DFT results

Task: estimate the r²SCAN+U result for V$_{2}$HfO$_{6}$ (C2/m).
Answer: electron effective mass along b 1.5 m_e and electron m* (∥ a) 14 m_e

Q: What does r²SCAN+rVV10 give for Rb$_{3}$SbO$_{4}$ (I$\bar{4}$2m)?
A: The effective mass of electrons in the (001) plane is 0.49 m_e and the effective electron mass in the c direction is 0.47 m_e.

Q: What does r2SCAN meta-GGA give for ScY$_{3}$K$_{4}$O$_{8}$ (R$\bar{3}$m)?
A: The effective mass of electrons in the (001) plane is 0.84 m_e and the effective electron mass in the c direction is 0.88 m_e.

Q: What does r2SCAN meta-GGA give for ErNaO$_{2}$ (C2/c)?
A: The electron m* at 9° relative to the a–b plane normal is 0.38 m_e, the m$_{e}$* at 9° from a is 0.44 m_e and the electron effective mass along b is 0.46 m_e.

Q: What does r²SCAN+rVV10 give for C12H6F2N2O2 (P-1)?
A: The effective electron mass at 17° to the [11$\bar{1}$] direction is 1.8 m_e, the effective electron mass at 23° to the [111] direction is 3.5 m_e and the effective electron mass at 23° to the [1$\bar{1}$0] direction is 9.4 m_e.

Q: What does r2SCAN meta-GGA give for IrK$_{2}$Rb$_{2}$O$_{4}$ (C2/m)?
A: The electron effective mass along b is 7.0 m_e and the effective electron mass at 22° to the [101] direction is 24 m_e.

Q: What does r2SCAN meta-GGA give for Cu$_{5}$Se$_{4}$O$_{12}$Cl$_{2}$ (P2$_{1}$/c)?
A: The effective electron mass at 4° to the [10$\bar{1}$] direction is 19 m_e and the effective electron mass at 25° to the [101] direction is 38 m_e.

Task: estimate the r²SCAN+rVV10 result for Ni$_{3}$Rb$_{2}$Te$_{4}$ (Fmmm).
Answer: electron m* (∥ a) 0.52 m_e, effective electron mass in the c direction 0.76 m_e and electron effective mass along b 1.1 m_e